{"compound": "otherwise H-covered Si(001)-2×1", "system": "reaction SnH4(g) → SnH3* + H* (dissociative adsorption; SnH3 goes to the Ge atom and H to the Si atom) at the two atoms of one dimer (bare Si and bare Ge), 2.36 nm² cell", "method": "r2SCAN+rVV10", "R(Sn-Ge) in the transition-state geometry, new bond [Å]": 3.28, "R(H-Si) in the transition-state geometry, new bond [Å]": 1.62, "d(Sn–H) at the TS (bond cleaved) [Å]": 1.93, "ν_i(TS), lower bound [cm^-1]": 43}